Computed values

melt-quenched amorphous InGaZnO4 (quench rate 270 K/ps), O atom (bonded to 1 In, 2 Ga and 1 Zn; 3.44 Å from the defect) at interstitial H (charge +1; as a hydroxyl; nearest metals Ga at 2.4 Å, Ga at 2.6 Å, In at 2.7 Å, In at 2.8 Å and Ga at 2.9 Å); r²SCAN (remark: such values missed their lab check; a learned potential made the glass; the sign means little, as η is near 1); quadrupole coupling C_Q of ¹⁷O -1.05 MHz; field-gradient asymmetry η 0.94